Calculated properties

Compound & Symmetry & System & Method & Remark & Result \\
\hline
the reaction AlH(CH3)2* → AlH(CH3)* + CH3* on Al/Rh-terminated RhAl(110) precovered with 11.9 F per nm² & - & 1.01 nm² cell & r²SCAN+rVV10//rev-vdW-DF2 & the same calculation in rev-vdW-DF2 missed its lab check on clean surfaces' barriers; the layer has a lower arrangement that the search missed; the surface itself rearranges; may include a further rebuilding of the surface; it binds differently on the clean surface; the clean surface's value is doubtful & transition-state destabilization relative to the clean surface, both energies referenced to the gas (positive = less stable) -0.80 eV \\
ordered Hf0.5Zr0.5O2 & No. 7 & pair made of aluminum replacing hafnium and the hydrogen interstitial (Al_{Hf}–H_{i}), polar orthorhombic phase, Hf and Zr in alternate (001) planes, charge -1, spin 1/2, about C1 symmetry, nucleus: Zr with 7 O at 2.04 to 2.31 Å, 3.55 Å from the atom with the most spin & HSE06 hybrid DFT & hardly checked against measurements for such a metal; this charge is never the stable one; much of the isotropic part may be the PAW potential's error; the isotropic part is numerically unsure by about 3 MHz; the orbital term is left out, and may be large; the isotropic part lacks core polarization & ⁹¹Zr isotropic hyperfine coupling constant -7.58 MHz \\
amorphous In-Ga-Zn-O (In:Ga:Zn = 2:3:1) & - & O atom (bonded to 1 In and 3 Ga; 3.82 Å from the defect) at an O vacancy (charge +2; the missing O was bonded to 1 In and 2 Ga; nearest metals Ga at 2.2 Å, In at 2.2 Å, Ga at 2.8 Å, Zn at 3.0 Å and In at 3.1 Å) & LAK on r²SCAN geometries & such values missed their lab check; a learned potential made the glass & ¹⁷O NMR quadrupolar coupling parameter C_Q -2.32 MHz \\
NH3-facilitated reaction of water with SiH(OH)2-SiH3 (a silicon cluster model) that breaks the Si–Si bond in aqueous solution & - & associative alternative to the lowest reaction path identified, at 1 M etchant with 3 more explicit waters & DLPNO-CCSD(T)/CBS//B3LYP-D4 plus ωB97M-V/SMD solvation & this method missed its lab check & Gibbs free energy of activation ΔG‡ at 25 °C for the greatest climb from the reactants or any previously reached minimum 60.3 kJ/mol \\
Si dangling bond (backed by two C and one N) with Al substituted for the Si, near the interface of nitrided SiO2 on 4H-SiC(11-20) & - & 0.7 Å into the 4H-SiC from interface 2 & r2SCAN meta-GGA & one site in one model; one charge is only metastable; the same calculation in HSE06 missed its lab check & defect level (+1/0) above E_V of 4H-SiC -1.89 eV; defect level (0/-1) above E_V of 4H-SiC 2.70 eV \\
bixbyite In2O3 & No. 206 & pair made of molybdenum replacing indium and the hydrogen interstitial (Mo_{In}–H_{i}), 6-coordinate In site, mean In–O bond length 2.19 Å, spin-only moments 1 μB (charge +3) and 2 μB (charge +2) & r2SCAN meta-GGA & the pair isn't bound at some charges; from an extrapolated curve; such barriers missed their lab check, and real ones can be far lower & classical electron-capture energy barrier from the crossing of the configuration-coordinate curves, initial charge +3 0.08 eV; Marcus barrier for electron capture in charge state +3 0.09 eV \\
fluorinated beta-Ga2O3(010), 11.6 F/nm² & - & reaction Ga(en)* + 3 F* → Ga vacancy + GaF3(en)(g) (en = ethylenediamine) at a top Ga atom (originally bonded to 3 F and 2 O), 1.37 nm² supercell & RPBE//r²SCAN+rVV10 & not checked against measurements; the surface is metastable, as it has a lower form & energy cost of releasing the etch product from the surface into the gas phase 2.52 eV \\
amorphous Ga-Zn oxide (Ga:Zn = 2:1) & - & Ga atom (bonded to 4 O; 3.08 Å from the defect) at interstitial H (charge -1; as H on metal; nearest metals Ga at 1.5 Å, Ga at 2.6 Å, Ga at 2.8 Å, Ga at 3.1 Å and Zn at 3.1 Å) & LAK on r²SCAN geometries & such values missed their lab check; a learned potential made the glass; usually not the lowest form at this charge; includes a lasting rearrangement of the glass & ⁷¹Ga quadrupole coupling constant (C_Q) -12.3 MHz \\
adsorbate-free Co(0001) surface & - & ordered monolayer of the carboxylic acid C11H5F17O2 (R-COOH → RCOO* + ½ H2, R = 1H,1H,2H,2H-perfluorodecyl), molecular coverage 3.17 nm⁻², 1 per periodic cell & rev-vdW-DF2 & this kind of calculation missed its lab check; such changes were mostly too negative & ΔWF upon coating 0.48 eV \\
I-terminated Ge(100)-(2×1), one I per dimer atom & - & etch step (*Ge)2(*GeI)GeI + I(g) → (*Ge)2GeI2 + *GeI• (I• breaking the Ge-Ge dimer bond), 1.28 nm² supercell & HSE06-D3(BJ)//r²SCAN+rVV10 with a ωB97M-V cluster correction & not checked against measurements; without the halogen atom's spin-orbit coupling & E_ads of the reactant prior to reaction (more negative = stronger binding) -0.33 eV \\
indium gallium oxide (amorphous, 1 In per 5 Ga) & - & O atom (bonded to 2 In and 1 Ga; 3.41 Å from the defect) at an O vacancy (charge +2; the missing O was bonded to 1 In and 2 Ga; nearest metals Ga at 2.1 Å, In at 2.3 Å, Ga at 3.1 Å, Ga at 3.5 Å and In at 3.6 Å) & HSE06 on r²SCAN geometries & such values missed their lab check; a learned potential made the glass & ¹⁷O NMR quadrupolar coupling parameter C_Q 6.49 MHz \\
gallium zinc oxide (amorphous, 1 Ga per 5 Zn) & - & Zn atom (bonded to 4 O; to 5 O without the defect; 3.01 Å from the defect) at an O vacancy (charge 0; the missing O was bonded to 4 Zn; nearest metals Zn at 1.5 Å, Zn at 1.7 Å, Zn at 2.4 Å, Zn at 2.9 Å and Zn at 3.0 Å) & LAK on r²SCAN geometries & such values missed their lab check; a learned potential made the glass; includes a lasting rearrangement of the glass & ⁶⁷Zn quadrupole coupling C_Q (eQV_zz/h) -10.7 MHz \\
the reaction Rh(CH2CHCH2)(CO)2* → Rh(CH2CCH2)(CO)2* + H* on Si-terminated MnP-type RhSi(011) (axes b < a < c) precovered with 20.2 Rh per nm² & - & 1.58 nm² cell & harmonic transition-state theory on rev-vdW-DF2 & this method missed its lab check on clean surfaces' barriers; an adsorbed state may be short-lived; it may split as it lands; the surface itself rearranges; may be too fast, as any rise to the separated fragments isn't counted & decadic logarithm of the forward rate coefficient in s⁻¹ at 200 °C 5.5; decadic logarithm of the forward rate coefficient in s⁻¹ at 300 °C 7.0; decadic logarithm of the forward rate coefficient in s⁻¹ at 400 °C 8.0 \\
GaP & - & pair made of cadmium replacing gallium and magnesium replacing gallium (Cd_{Ga}–Mg_{Ga}), charge -1, spin 1/2, about Cs symmetry, nucleus: Cd with 4 P at 2.48 to 2.52 Å, part of the defect, 2.52 Å from the atom with the most spin & HSE06 hybrid DFT & the isotropic part lacks core polarization & ¹¹¹Cd isotropic hyperfine coupling constant 159 MHz; anisotropic ¹¹¹Cd hyperfine coupling constant b (A∥ = a + 2b) -31.0 MHz \\
cubic BAs & F-43m & Si on B's site next to a vacancy of B, in its lowest form at each charge & HSE06 hybrid DFT & not checked against measurements & lowest eigenvalue of the elastic dipole tensor in charge state -1, with the Fermi level at the VBM (positive for lattice expansion) 2.6 eV; middle principal elastic dipole moment at charge -1, Fermi level at VBM (sign convention: positive expands the crystal) 12.4 eV; elastic dipole tensor, max. principal value (q = -1, E_F at VBM, > 0 for expansion) 14.3 eV \\
reactant-side complex (gas-phase protolysis, SiH2I2 + (CH3)2NNH2 → SiHI2NHN(CH3)2 + H2) & - & in the singlet electronic state & PW6B95-D3(BJ)//ωB97X-D3(BJ) & not checked against measurements & ΔH_298 with respect to the isolated reactants -29.0 kJ/mol \\